First-principles data

rev-vdW-DF2//PBE0-D3(BJ) run on gas-phase reaction cod → cyclo[CCH2CH2CHCHCH2CH2CH] + H, cod: 1,5-cyclooctadiene (remark: not checked against measurements) finished: enthalpy of reaction at 298 K = 425.8 kJ mol⁻¹
PBE0-D3(BJ) run on the gas-phase reaction TeH(iBu) → TeH + iBu (remark: spin-orbit coupling is treated only roughly) finished: bond dissociation enthalpy at 298 K = 214.1 kJ mol⁻¹, entropy change of the reaction at 298 K and 1 bar = 158 J/(mol K)